DFT results

ThOI2 [R3m]
functional: r²SCAN+D3(BJ)
volume: 28.9 Å³ per atom

YAg$_8$ [I4/mmm], (110) surface, 18.6 Å film
functional: HISS
density of states within about 0.2 eV of the Fermi level: 0.370 states/eV per atom

Y$_4$Ni$_3$Ga [Pmm2]
functional: HSEsol
calculated band gap: 0.00 eV

In$_5$AlP$_2$As$_4$ [P3m1], neutral vacancy on the P sublattice (next to 4 In), 48-atom cell
functional: DFT-HSE06
calculated gap between filled and empty levels: 0.000 eV

Li$_2$CuO$_2$ [C2/m], Ni on the Li site, 1 in 12
functional: DFT-r2SCAN
net spin moment of the cell: 7 μB
largest spin moment on one atom: 1.388 μB

Ba8Ca [I4/mmm], (100) surface, 6.4 Å film
functional: DFT-PBEsol
surface energy: 0.43 J/m²

MnFeAl$_2$ [Fm$\bar{3}$m], (110) surface, 4.1 Å film
functional: PBEsol+DMFT
largest lasting moment of a d shell in the paramagnet: 3.068 μB
largest instantaneous moment of a d shell: 3.303 μB

TiMnCoPt [F$\bar{4}$3m], Sc on the Ti site, 1 in 8
functional: DFT-r2SCAN
density of states within about 0.4 eV of the Fermi level: 0.439 states/eV per atom
spin polarisation near the Fermi level: 52.52 %
net spin moment of the cell: 46.48 μB
largest spin moment on one atom: 3.879 μB

Ru$_2$Rh$_3$CoAl$_6$ [I4/mmm], neutral antisite Ru on the Al sublattice (next to 2 Co, 4 Rh and 2 Ru), 24-atom cell
functional: DFT-r2SCAN
remark: doubtful
net spin moment of the cell: 3.666 μB

D03 Fe$_3$Ge, Cr on the Fe site (next to 8 Fe), 1 in 24
functional: PBEsol+DMFT
largest lasting moment of a d shell in the paramagnet: 2.403 μB
largest instantaneous moment of a d shell: 2.895 μB

V$_2$Al$_3$ [C2/m], neutral antisite Al on the vanadium sublattice, 30-atom cell
functional: DFT-HSE06
density of states within about 0.4 eV of the Fermi level: 0.299 states/eV per atom

filled skutterudite LaRu$_4$As$_{12}$ [Im$\bar{3}$], Pb on the As site, 1 in 24
functional: DFT-r2SCAN
lattice constant a: 8.600 Å
mean distance from the doped site to its 4 nearest neighbours: 2.705 Å
change in volume per atom: 1.958 %

KAlSeTe [I2$_1$2$_1$2$_1$]
functional: DFT-HSE06
shear modulus (Hill average): 9.00 GPa
Young's modulus (Hill average): 23.77 GPa
Poisson's ratio (Hill average): 0.320
longitudinal speed of sound in a polycrystal: 3.151 km/s
transverse speed of sound in a polycrystal: 1.621 km/s
elastic Debye temperature: 168.4 K

MgSc2InN [P4/mmm]
functional: BEEF-vdW
density of states within about 0.4 eV of the Fermi level: 0.265 states/eV per atom

MoIr$_4$Cu$_3$Al$_4$ [C2], (100) surface, 4.1 Å film
functional: r²SCAN+SOC
remark: doubtful: it includes the strain energy of another functional's geometry
surface energy: 2.39 J/m²

CaNi2In2 [I4/mmm]
functional: DFT-PBEsol
density of states within about 0.2 eV of the Fermi level: 0.633 states/eV per atom
shear modulus (Hill average): 24.59 GPa
Young's modulus (Hill average): 67.20 GPa
elastic constant C11: 119.7 GPa
elastic constant C12: 54.26 GPa
elastic constant C13: 74.46 GPa